Computed values

compound	symmetry	system	theory	remark	result
In3GaAl4N8	P3m1	P substituting for N (site 2 of 8), 1 in 32	HSE06	-	ΔE_sub 1.2 eV
Ga5AlAs2Sb4	Pmm2	-	r²SCAN	-	unit-cell edge length a 4.241 Å; lattice constant b 4.242 Å; length of lattice vector c 17.91 Å
Sn2Ge6Se3STe4	Pm, no. 6	-	PBEsol	-	calculated bandgap energy 0.3 eV
HgZn2S2Te	P3m1, no. 156	P_S defect (next to 1 Hg and 3 Zn), 1 out of 8	HSE06	-	calculated maximum gap around the Fermi energy 0.965 eV; calculated gap between the highest occupied and lowest unoccupied levels 0.000 eV
La2W2O9	P-1	Gd substituting for La (site 1 of 2), 1 in 4	r²SCAN	-	calculated maximum gap around the Fermi energy 3.374 eV; calculated gap between the highest occupied and lowest unoccupied levels 3.374 eV
Hf2Te	C2/m, no. 12	-	r²SCAN	-	formation energy from the elements -0.6 eV/atom
Cd3O2Cl2	P21/c, no. 14	(001) slab, 8.9 Å thick layer	HSE06	-	calculated Eg (direct) 3.132 eV
VGa2O4	Imma	neutral Ga vacancy (4-fold site), 28-atom cell, from the pure elements	AM05	doubtful: it includes the strain energy of another functional's geometry	formation energy E_f -0.5 eV
La2HFCl4	C2/m, no. 12	-	SevenNet-0+D3(BJ) (machine-learned potential)	doubtful: it relaxed to a cell whose proportions differ from the given one's by over 8%	mean atomic volume 22 Å³/atom
Ga3N2P	P3m1, no. 156	Si_Ga defect (next to 1 N), 1 out of 12	HSE06	-	mean density of states in a window of roughly ±0.4 eV centred on EF 0.103 states/eV per atom
Mg2LaNbN4	Pmn21, no. 31	-	PBEsol	-	unit-cell edge length a 7.388 Å; lattice constant b 5.938 Å; length of lattice vector c 5.408 Å
AuInSn	F-43m, no. 216	(110) slab, 4.7 Å thick layer	SCAN+rVV10	-	work function Φ 4.4 eV